* HfNb4N5 (I4/m): GGA-PBE formation energy per atom -1.21 eV atom⁻¹
* In2SbAs (F-43m, no. 216): GGA-PBEsol formation energy per atom -0.12 eV atom⁻¹
* CuTiN2 (P63/mmc, no. 194): SevenNet-l3i5 (machine-learned potential) formation energy per atom -0.38 eV atom⁻¹
* Mo2SSeTe2 (P-6m2, no. 187), 14% unlike-species pairs, P-6m2 ordering: r²SCAN+rVV10 formation energy per atom -0.54 eV atom⁻¹
* titanium phosphide (TiP) (P63/mmc, no. 194): GGA-PBE (remark: doubtful: it includes the strain energy of another functional's geometry) formation energy per atom -1.21 eV atom⁻¹ [lab value: formation enthalpy = -283 kJ/mol, or -1.47 eV/atom (hexagonal, 298 K)]
* Ga4Sb3Bi (Cc, no. 9): PW91 (remark: doubtful: it includes the strain energy of another functional's geometry) formation energy per atom -0.09 eV atom⁻¹
* Bi2SSeTe (R3m, no. 160): LDA formation energy per atom -0.30 eV atom⁻¹
* HgMgSeTe (R3m, no. 160): PBE+D3(BJ) formation energy per atom -0.56 eV atom⁻¹
* Ni3Pt (R-3m, no. 166): LDA (remark: doubtful: it includes the strain energy of another functional's geometry) formation energy per atom 0.10 eV atom⁻¹
* 4H-silicon carbide, initial symmetry P63mc, configuration 1: PBE+D3(BJ) (remark: doubtful: it includes the strain energy of another functional's geometry) formation energy per atom -0.29 eV atom⁻¹ [lab value: formation enthalpy = -66.6 kJ/mol, or -0.345 eV/atom (4H)]
* AuGaCl4 (C2/m, no. 12): LDA (remark: doubtful: it includes the strain energy of another functional's geometry) formation energy per atom -0.76 eV atom⁻¹
* NaInRe2O8 (I-4, no. 82): r²SCAN formation energy per atom -1.77 eV atom⁻¹
* SnBi (Pm-3m, no. 221): GGA-PBE formation energy per atom 0.10 eV atom⁻¹
* Cd2SSe (Amm2, no. 38): LDA (remark: doubtful: it includes the strain energy of another functional's geometry) formation energy per atom -0.35 eV atom⁻¹
* MoPb2 (P6222, no. 180): AM05 formation energy per atom 0.67 eV atom⁻¹
* Zn3InGaO6 (R3m, no. 160): SevenNet-l3i5+D3(BJ) (machine-learned potential) formation energy per atom -1.45 eV atom⁻¹
* NbZrO4 (P-4m2, no. 115): r²SCAN (remark: doubtful: it includes the strain energy of another functional's geometry) formation energy per atom -3.10 eV atom⁻¹
* SnH (P42/mmc, no. 131): optB86b-vdW (remark: doubtful: it includes the strain energy of another functional's geometry) formation energy per atom 0.40 eV atom⁻¹
* KSrAu2Al2 (Cm, no. 8): PET-OMat-S (machine-learned potential) formation energy per atom -0.35 eV atom⁻¹
* ZnGe2O5 (P-1, no. 2): LDA (remark: doubtful: it includes the strain energy of another functional's geometry) formation energy per atom -1.90 eV atom⁻¹
* Ba2NbZrO6 (P4/mmm): SevenNet-0 (machine-learned potential) formation energy per atom -3.02 eV atom⁻¹
* Zr5Nb (Pmmm, no. 47): optB88-vdW formation energy per atom 0.10 eV atom⁻¹
* W2SeTe3 (Pm, no. 6): PBE+D3(BJ) formation energy per atom -0.16 eV atom⁻¹
* MnSnTe3 (R3, no. 146): MACE-MPA-0 (machine-learned potential) (remark: doubtful: it relaxed to a cell whose proportions differ from the given one's by over 8%) formation energy per atom -0.20 eV atom⁻¹